Compound, Symmetry, System, Theory, Remark, Result
Mn2RhSe4, P1, "neutral H interstitial, 35-atom cell", DFT-PBEsol, doubtful: the result may have an error that comes from the set-up or the analysis, net spin moment of the cell 0.820 μB
CrZrGe, "P6̄2m, No. 189", "(101̄0) face, 17.5 Å thick film", DFT-r2SCAN, -, net moment 0.8 μB per atom
CoRu₂Sc₃, "P4/mmm, No. 123", -, MACE-MPA-0 (machine-learned potential), -, volume 16 Å³ per atom
InCuMgTe₃, "Cm, No. 8", "(010) face, 6.6 Å thick film", DFT (LDA), -, calculated smallest direct gap 0.941 eV